With r2SCAN, we obtain for the (100) surface of Al₂MoO₆ (P4₂/mnm, #136) (3 O termination above Al₂Mo) a Δz of surface O (positive away from the slab center) of 0.09 Å.
Calculations on Mg6SnO8 (Fm-3m) with r2SCAN yield an atomic volume of 10 Å3/atom.
With r2SCAN, we obtain for the (010) surface of Bi₂O₂S (Pnnm, #58) (a half-occupied layer of S termination above Bi) a mean in-plane tensile surface stress of -0.1 N/m.
Calculations on a neutral Y vacancy in YVO3 (Pnma) (Y-rich) with r²SCAN+U yield a defect formation enthalpy ΔHf of 7.1 eV.
With r²SCAN with HSE06 band edges, we obtain for a nitrogen atom occupying an oxygen lattice site in Sr₂Ca(BO₃)₂ (R-3m, #166) (remark: The perfect crystal gains by a distortion that a defect or a carrier set off in another calculation, so it is probably unstable at 0 K, and these numbers are for the undistorted form) a zero-phonon line (ZPL) for electron capture at q = 0 of 2.77 eV, a reorganisation energy λ for electron capture by a centre of charge 0 of 1.17 eV, a mean phonon energy ħω for electron capture at q = 0 of 76 meV, a lower limit of the Huang-Rhys parameter for electron capture at q = 0 of 15.3, a classical barrier for electron capture by multiphonon emission at a center of charge 0 of 0.55 eV and a peak photon energy emitted if electron capture by the 0 charge state is radiative of 1.60 eV.
With r2SCAN, we obtain for the (10-11) surface of ErMg2 (P63/mmc) (ending in half a plane of Mg over 2 Mg) a mean in-plane tensile surface stress of 0.6 N/m.
With HSE06, we obtain for the (10-10) surface of Mn₂InCr₃Se₈ (R-3m, #166) (a half-occupied layer of Cr₂Se₄ termination above Se, from the bulk band edges) a CBM depth below vacuum of 4.9 eV.
With r²SCAN+U, we obtain for the (10-1) surface of Ca₂CrNbO₆ (P2₁/c, #14) (2 O termination above O) a Δz of surface O (positive away from the slab center) of -0.22 Å.
With r2SCAN, we obtain for the (01-12) surface of Rb₅InPb₈ (R-3m, #166) (Rb (out of RbPb) termination above Pb (out of RbPb) and Rb, from the bulk band edges) an ionisation energy of 2.2 eV.
With r²SCAN with HSE06 band edges, we obtain for a silicon atom occupying an antimony lattice site in K₃Cd₂SbO₆ (C2/m, #12) (remark: further charges may be stable) a spectral width of the emission at room temperature (e⁻ capture, initial q = 0) of 0.62 eV.
With r2SCAN, we obtain for the (100) surface of Y2CuGa2 (C2/m) (ending in Ga (out of YGa) over Y (out of YGa) and Ga) a Δz of surface Ga (positive away from the slab center) of -0.25 Å.
Calculations on an interstitial hydrogen atom in chalcopyrite In₀.₅Ga₀.₅P (I-42d, #122) with HSE06 yield a trap level Et − Ev (+/-) of 1.37 eV and a trap depth Ec − Et (+/-) of 0.60 eV.